{"formula": "Pd8SnGe", "sg": "No. 12", "xc": "HSE03", "average DOS within approximately ±0.2 eV of the Fermi level [states/eV per atom]": 0.318}
{"formula": "Ag3HF2", "sg": "P-3m1", "case": "on the lattice of Na3HF2", "xc": "r2SCAN", "average DOS within approximately ±0.2 eV of the Fermi level [states/eV per atom]": 0.070}
{"formula": "B2 NiMn", "sg": "Pm-3m", "case": "+4.5% uniaxial strain along [001], other dimensions held", "xc": "LDA", "average DOS within approximately ±0.2 eV of the Fermi level [states/eV per atom]": 0.789, "average Fermi velocity [10⁵ m/s]": 3.283, "spin polarization around the Fermi energy [%]": -59.62, "maximum atom-resolved spin moment [μB]": 3.424}
{"formula": "TiNi2Si2", "sg": "No. 139", "xc": "HSE06", "average DOS within approximately ±0.2 eV of the Fermi level [states/eV per atom]": 0.513, "polycrystalline shear modulus in the Voigt-Reuss-Hill approximation [GPa]": 62.30, "modulus of elasticity (Hill average) [GPa]": 167.8, "C11 [GPa]": 211.3, "C12 [GPa]": 157.4, "C13 [GPa]": 156.0}
{"formula": "YZn2Ge", "sg": "Amm2", "xc": "PBEsol", "average DOS within approximately ±0.2 eV of the Fermi level [states/eV per atom]": 0.347}
{"formula": "V3Cu", "sg": "Cmmm", "xc": "rSCAN", "average DOS within approximately ±0.2 eV of the Fermi level [states/eV per atom]": 0.894, "average Fermi velocity [10⁵ m/s]": 3.373}
{"formula": "Sn3Ge4C", "sg": "No. 156", "xc": "BEEF-vdW", "average DOS within approximately ±0.2 eV of the Fermi level [states/eV per atom]": 0.131}
{"formula": "Sc2N", "sg": "No. 186", "xc": "HSE06", "average DOS within approximately ±0.2 eV of the Fermi level [states/eV per atom]": 0.530}
{"formula": "Mg5Y", "sg": "No. 65", "case": "+1.2% [001]/[100] shear strain", "xc": "HSE12s", "average DOS within approximately ±0.2 eV of the Fermi level [states/eV per atom]": 0.482, "total energy per atom referenced to zero strain [meV atom⁻¹]": 0.391, "τ_shear [GPa]": 0.420}
{"formula": "ZrNbMoCu", "sg": "No. 216", "case": "constrained to the ZrNbMoIr lattice", "xc": "r2SCAN", "average DOS within approximately ±0.2 eV of the Fermi level [states/eV per atom]": 0.858, "average Fermi velocity [10⁵ m/s]": 3.894, "ħω_p (directional average) [eV]": 4.760, "product of resistivity and electron mean free path, averaged over directions [10⁻¹⁶ Ω m²]": 9.401}
{"formula": "Ge2TeSe6", "sg": "No. 12", "case": "constrained to the Sn2TeSe6 lattice", "xc": "vdW-DF-cx", "average DOS within approximately ±0.2 eV of the Fermi level [states/eV per atom]": 0.149}
{"formula": "Ta2Pd", "sg": "No. 139", "xc": "r2SCAN", "average DOS within approximately ±0.2 eV of the Fermi level [states/eV per atom]": 0.878, "average Fermi velocity [10⁵ m/s]": 4.103, "ħω_p (directional average) [eV]": 5.828, "Drude ħω_p (ab-plane component) [eV]": 5.970, "ħω_p,c [eV]": 5.531, "product of resistivity and electron mean free path, averaged over directions [10⁻¹⁶ Ω m²]": 7.472}
{"formula": "Cd5Cu", "sg": "No. 164", "case": "constrained to the Ag5Cu lattice", "xc": "PBEsol", "average DOS within approximately ±0.2 eV of the Fermi level [states/eV per atom]": 0.261, "ħω_p (directional average) [eV]": 8.117, "Drude ħω_p (ab-plane component) [eV]": 8.310, "ħω_p,c [eV]": 7.718, "product of resistivity and electron mean free path, averaged over directions [10⁻¹⁶ Ω m²]": 9.507, "product of resistivity and electron mean free path in the ab plane [10⁻¹⁶ Ω m²]": 8.700}
{"formula": "HfTi3N4", "sg": "No. 47", "xc": "PBEsol+SOC", "average DOS within approximately ±0.2 eV of the Fermi level [states/eV per atom]": 0.390}
{"formula": "BaZn2Sn3", "sg": "No. 191", "xc": "TM", "remark": "doubtful", "average DOS within approximately ±0.2 eV of the Fermi level [states/eV per atom]": 0.375}
{"formula": "Fe3InAl2", "sg": "No. 123", "xc": "PBEsol", "average DOS within approximately ±0.2 eV of the Fermi level [states/eV per atom]": 1.068, "spin polarization around the Fermi energy [%]": -60.39, "polycrystalline shear modulus in the Voigt-Reuss-Hill approximation [GPa]": 70.48, "modulus of elasticity (Hill average) [GPa]": 176.8, "C11 [GPa]": 208.1, "C12 [GPa]": 107.6}